Cl6CuS2 (P-1, #2) by r²SCAN+rVV10 → mean atomic volume 24 Å^3/atom
B2BaF2O3 (P2_1, #4) by HSE06 hybrid DFT → calculated direct band gap 8.99 eV